Formula, Space group, Functional, Optical absorption edge at 1 μm⁻¹ (direct transitions only) [eV], Computed absorption onset relative to the band gap [eV], Optical absorption edge at 10 μm⁻¹ (direct transitions only) [eV], Direct optical absorption coefficient α at λ = 589 nm [per μm], Theoretical maximum power conversion efficiency of a 0.5 μm thick solar cell from direct absorption [%]
Si(NH3)2F4·2NH3, "Cmce, orthorhombic", r2SCAN+rVV10 shifted to the HSE06 gap, 6.92, 0.04, 8.91, 0.00, 0.0
C10H8N2O8, P21/c, r2SCAN+rVV10 shifted to the HSE06 gap, 3.31, 0.31, 3.98, 0.00, 2.2
C19H12O2S2, "C2/c, monoclinic", r2SCAN+rVV10 shifted to the HSE06 gap, 3.44, 0.05, 3.51, 0.00, 1.5
ZnNiSnF6, "P312, trigonal", r2SCAN+U shifted to the HSE06 gap, 4.84, 0.06, 5.15, 0.00, 0.0
Lu4Zr3O12, "P-1, triclinic", r2SCAN shifted to the HSE06 gap, 5.94, 0.04, 6.35, 0.00, 0.0
Tl2Ga2Sb2O7, "P-3m1, trigonal", r2SCAN shifted to the HSE06 gap, 4.24, 0.32, 4.57, 0.00, 0.0
YCoF5, "C2/c, monoclinic", r2SCAN+U shifted to the HSE06 gap, 6.59, 1.45, 7.29, 0.00, 0.0
C24H16Cl4Hg2N6, "P-1, triclinic", r2SCAN+rVV10 shifted to the HSE06 gap, 3.13, 0.02, 3.23, 0.00, 3.2